Simulation summary

r2SCAN gives Co$_{2}$Pd$_{2}$Pt [Immm] an imaginary part of the interband dielectric function at 0.5 eV of 71, an imaginary part of the interband dielectric function at 0.75 eV of 55, an imaginary part of the interband dielectric function at 1 eV of 43, an imaginary part of the interband dielectric function at 1.25 eV of 42, an imaginary part of the interband dielectric function at 1.5 eV of 38 and an imaginary part of the interband dielectric function at 2 eV of 23.
r2SCAN+U+rVV10 shifted to the HSE06 gap predicts that MnBr2 [R-3m] has a direct optical absorption onset E$_{onset}$ at 1 μm⁻¹ of 4.94 eV, a calculated absorption onset energy minus bandgap of 0.82 eV, a direct optical absorption onset E$_{onset}$ at 10 μm⁻¹ of 5.49 eV, an α at 589 nm (direct transitions only) of 0.00 per μm and an ideal solar cell efficiency for a 0.5 μm thick absorber with direct absorption only of 0.0 %.
r2SCAN predicts that Am$_{2}$B$_{3}$Na$_{3}$O$_{9}$ [Amm2] has a calculated bandgap of 0.4 eV.
r2SCAN predicts that MnPaTeS2 [P21/m] has a nearest-neighbour Mn–S distance of 2.49 angstrom, a nearest-neighbour Pa–S distance of 2.78 angstrom and a nearest-neighbour Mn–Te distance of 2.85 angstrom.
r2SCAN+U gives Ca$_{2}$MoO$_{6}$Sc [P2$_{1}$/c] a Sc quadrupolar coupling constant C$_{Q}$ (absolute value) of 16.7 MHz, a highest-frequency Sc NQR line of 3.56 MHz, a zz component of the Mo electric-field-gradient tensor in its principal axis system of 7.63 ×10²¹ V/m², a Mo quadrupolar asymmetry parameter η$_{Q}$ of 0.26, a Mo quadrupolar coupling constant C$_{Q}$ (absolute value) of 4.06 MHz and a highest-frequency Mo NQR line of 1.20 MHz.
r2SCAN predicts that GeNiYb [Pnma] has an Yb-5d N(E$_{F}$) per eV per Yb atom of 0.44, an Yb-4f N(E$_{F}$) per eV per Yb atom of 1.43, a Ni-3d N(E$_{F}$) per eV per Ni atom of 0.64, a Ge-4s N(E$_{F}$) per eV per Ge atom of 0.029 and a Ge-4p N(E$_{F}$) per eV per Ge atom of 0.59.
r2SCAN predicts that Mg2Zr3Rh3 [P63/mcm] has an elastic constant C$_{11}$ of 181 GPa, an elastic constant C$_{12}$ of 111 GPa, an elastic constant C$_{13}$ of 91.2 GPa, an elastic constant C$_{33}$ of 192 GPa and an elastic constant C$_{44}$ of 30.8 GPa.
r2SCAN gives Cr$_{2}$IrNi$_{6}$ [Fmmm] a plasma frequency of 2.75 eV, a root-mean-square Fermi velocity of 1.60 ×10⁵ m/s, a ρλ of 12.4 ×10⁻¹⁶ Ω m², a plasma frequency along the direction where it is lowest of 2.17 eV, a maximum Drude plasma frequency of 3.07 eV and a ρλ product along the best axis of 9.84 ×10⁻¹⁶ Ω m².